First-principles data

Task: estimate the SCAN result for AuLuPtRh (No. 47).
Answer: near-Fermi-level density of states (DOS, window half-width ≈ 0.2 eV) 0.750 states/eV per atom and mean carrier speed at the Fermi energy 3.507 10⁵ m/s

Q: What does SG4 give for NiAs-type PtSn (P63/mmc)?
A: The near-Fermi-level density of states (DOS, window half-width ≈ 0.2 eV) is 0.359 states/eV per atom and the mean carrier speed at the Fermi energy is 9.925 10⁵ m/s.

Q: What does r²SCAN give for Al2AsGa2N3 (No. 156) (at 20 GPa)?
A: The near-Fermi-level density of states (DOS, window half-width ≈ 0.2 eV) is 0.143 states/eV per atom.

Q: What does GGA-PBEsol give for Ge2Ta (No. 180) (at 15 GPa)?
A: The near-Fermi-level density of states (DOS, window half-width ≈ 0.2 eV) is 0.361 states/eV per atom.

Q: What does GGA-PBEsol give for SrZrCu2Zn2 (P-3m1)?
A: The near-Fermi-level density of states (DOS, window half-width ≈ 0.2 eV) is 0.651 states/eV per atom, the G_VRH is 26.75 GPa, the Young's modulus E in the Hill approximation is 70.84 GPa, the elastic modulus C11 is 142.5 GPa, the elastic modulus C12 is 65.68 GPa and the elastic modulus C13 is 28.94 GPa.

Q: What does HSE give for AlPt3 (No. 225) (on the lattice of Cu3Al)?
A: The near-Fermi-level density of states (DOS, window half-width ≈ 0.2 eV) is 0.326 states/eV per atom and the mean carrier speed at the Fermi energy is 6.839 10⁵ m/s.

Task: estimate the r²SCAN result for L12 Rh3V.
Answer: near-Fermi-level density of states (DOS, window half-width ≈ 0.2 eV) 0.553 states/eV per atom and mean carrier speed at the Fermi energy 5.120 10⁵ m/s

Task: estimate the r2SCAN+rVV10+SOC result for Ir2PtSi4 (No. 166) (at 3 GPa).
Answer: near-Fermi-level density of states (DOS, window half-width ≈ 0.2 eV) 0.295 states/eV per atom

Task: estimate the r²SCAN result for MoNb2Ni (No. 123).
Answer: near-Fermi-level density of states (DOS, window half-width ≈ 0.2 eV) 0.927 states/eV per atom, mean carrier speed at the Fermi energy 3.288 10⁵ m/s, isotropically averaged Drude plasma energy 5.103 eV, ħω_p,ab 4.899 eV, intraband plasma frequency ω_p (E ∥ c) 5.490 eV and bulk resistivity × MFP, directional mean 8.701 10⁻¹⁶ Ω m²

Q: What does r²SCAN give for EuGaSiZn2 (No. 107)?
A: The near-Fermi-level density of states (DOS, window half-width ≈ 0.2 eV) is 0.549 states/eV per atom, the spin polarization around the Fermi energy is 61.69 %, the G_VRH is 54.73 GPa, the Young's modulus E in the Hill approximation is 131.4 GPa, the elastic modulus C11 is 139.2 GPa and the elastic modulus C12 is 28.66 GPa.

Task: estimate the HSE03+SOC result for Sn2Te6Ti (No. 12).
Answer: near-Fermi-level density of states (DOS, window half-width ≈ 0.2 eV) 0.507 states/eV per atom

Q: What does rSCAN give for HfMgPtZn (No. 216)?
A: The near-Fermi-level density of states (DOS, window half-width ≈ 0.2 eV) is 0.434 states/eV per atom and the mean carrier speed at the Fermi energy is 4.589 10⁵ m/s.

Task: estimate the GGA-PBEsol result for Al2ScSn (No. 123) (on the lattice of Mg2ScSn).
Answer: near-Fermi-level density of states (DOS, window half-width ≈ 0.2 eV) 0.528 states/eV per atom, isotropically averaged Drude plasma energy 6.329 eV, ħω_p,ab 6.022 eV, intraband plasma frequency ω_p (E ∥ c) 6.901 eV, bulk resistivity × MFP, directional mean 10.99 10⁻¹⁶ Ω m² and product of resistivity and electron mean free path in the ab plane 12.23 10⁻¹⁶ Ω m²

Q: What does r²SCAN give for antiperovskite Lu3InN (Pm-3m)?
A: The near-Fermi-level density of states (DOS, window half-width ≈ 0.2 eV) is 0.379 states/eV per atom, the isotropically averaged Drude plasma energy is 3.380 eV and the bulk resistivity × MFP, directional mean is 21.13 10⁻¹⁶ Ω m².

Task: estimate the HSE result for ScWB2 (Amm2).
Answer: near-Fermi-level density of states (DOS, window half-width ≈ 0.2 eV) 0.266 states/eV per atom and mean carrier speed at the Fermi energy 6.131 10⁵ m/s

Task: estimate the HSE result for Cu5S4Te (R3m).
Answer: near-Fermi-level density of states (DOS, window half-width ≈ 0.2 eV) 0.597 states/eV per atom

Q: What does HSE give for Cu3Si (No. 194)?
A: The near-Fermi-level density of states (DOS, window half-width ≈ 0.2 eV) is 0.255 states/eV per atom and the total-energy difference E − E_I4/mmm is -11.87 meV per atom.

Task: estimate the LAK result for AsC2Lu4Sb (No. 187).
Answer: near-Fermi-level density of states (DOS, window half-width ≈ 0.2 eV) 0.237 states/eV per atom

Q: What does PBEsol+SOC give for CaMgSn (No. 186)?
A: The near-Fermi-level density of states (DOS, window half-width ≈ 0.2 eV) is 0.149 states/eV per atom.

Q: What does OFR2 give for MgRh2 (No. 227)?
A: The near-Fermi-level density of states (DOS, window half-width ≈ 0.2 eV) is 1.034 states/eV per atom.

Task: estimate the GGA-PBEsol result for Mo3Nb5 (No. 123) (at 1.5 GPa).
Answer: near-Fermi-level density of states (DOS, window half-width ≈ 0.2 eV) 0.719 states/eV per atom

Q: What does HSE give for GaTiV6 (No. 38) (on the lattice of TiNb6Ga)?
A: The near-Fermi-level density of states (DOS, window half-width ≈ 0.2 eV) is 0.922 states/eV per atom.

Q: What does r²SCAN give for ReS3SeTi (No. 156)?
A: The near-Fermi-level density of states (DOS, window half-width ≈ 0.2 eV) is 0.505 states/eV per atom, the spin polarization around the Fermi energy is 65.98 % and the maximum spin magnetic moment on a single atom is 0.559 Bohr magnetons.

Task: estimate the HSE result for BCoNY (No. 129).
Answer: near-Fermi-level density of states (DOS, window half-width ≈ 0.2 eV) 0.115 states/eV per atom, G_VRH 112.2 GPa, Young's modulus E in the Hill approximation 286.3 GPa, elastic modulus C11 334.3 GPa, elastic modulus C12 140.5 GPa and elastic modulus C13 159.4 GPa

Q: What does r²SCAN give for Nb6PtAg (Pm-3)?
A: The near-Fermi-level density of states (DOS, window half-width ≈ 0.2 eV) is 1.143 states/eV per atom.

Q: What does OFR2 give for GePbTe4 (No. 97) (+0.5% biaxial strain in the (001) plane)?
A: The near-Fermi-level density of states (DOS, window half-width ≈ 0.2 eV) is 0.161 states/eV per atom, the E_strain is 0.331 meV per atom and the ⟨σ_∥⟩ (tension positive) is 0.446 GPa.

Q: What does DFT-LDA give for CaGe2NiSi (No. 107) (on the lattice of CaPtSiGe2)?
A: The near-Fermi-level density of states (DOS, window half-width ≈ 0.2 eV) is 0.393 states/eV per atom.

Q: What does r2SCAN+SOC give for δ-Pd2Al3 (P-3m1)?
A: The near-Fermi-level density of states (DOS, window half-width ≈ 0.2 eV) is 0.216 states/eV per atom.

Task: estimate the GGA-PBEsol result for AgIn2SnBi (P3m1).
Answer: near-Fermi-level density of states (DOS, window half-width ≈ 0.2 eV) 0.464 states/eV per atom

Q: What does DFT-LDA give for AlCo2Fe2 (No. 166)?
A: The near-Fermi-level density of states (DOS, window half-width ≈ 0.2 eV) is 0.625 states/eV per atom, the spin polarization around the Fermi energy is -26.28 % and the maximum spin magnetic moment on a single atom is 2.405 Bohr magnetons.

Q: What does HSE give for Cu2TiY (No. 123) (on the lattice of YTiRu2)?
A: The near-Fermi-level density of states (DOS, window half-width ≈ 0.2 eV) is 0.577 states/eV per atom, the spin polarization around the Fermi energy is 7.78 % and the maximum spin magnetic moment on a single atom is 0.905 Bohr magnetons.

Q: What does PBEsol+D3(BJ) give for BaMgZnGa2 (I-4m2)?
A: The near-Fermi-level density of states (DOS, window half-width ≈ 0.2 eV) is 0.451 states/eV per atom.